DFT results

formula & symmetry & functional & atomic volume [Å³ per atom] \\
\hline
monoclinic SnGeSi$_2$O$_8$ & P2/m, no. 10 & DFT (LDA) & 9.1 \\